{"formula": "cubic Y2O3", "case": "point defect O_i, charge -1, spin 1/2, about C1 symmetry, nucleus: Y with 6 O at 2.24 to 2.30 Å, 4.21 Å from the atom with the most spin", "xc": "HSE06", "remark": "this charge is never the stable one; the isotropic part lacks core polarization", "principal ⁸⁹Y hyperfine value (smallest in size) [MHz]": -1.98, "principal ⁸⁹Y hyperfine value (middle in size) [MHz]": -2.01, "principal ⁸⁹Y hyperfine value (largest in size) [MHz]": -6.01}